- InBSb2 in P3m1, (11-20) surface, 8.1 Å film: r²SCAN ionization energy 4.62 eV
- Sr2NiPoO6 in C2/m, Se substituting for O (5-fold site), 1 in 18: r²SCAN a 9.967 Å, unit-cell parameter b 5.587 Å, unit-cell parameter c 5.763 Å, average nearest-neighbor distance at the doped site 2.218 Å, lattice volume change on a per-atom basis 6.387 %
- trimanganese dinitride in No. 167: AM05 (remark: doubtful: it includes the strain energy of another functional's geometry) enthalpy of formation -0.32 eV per atom; vs experiment: Mn3N2 (I4/mmm): formation enthalpy -191.63 kJ/mol (298 K)
- TaRuSi in No. 11, (010) facet, 5.6 Å thick: r²SCAN density of states within about 0.2 eV of the Fermi energy 0.740 states/eV per atom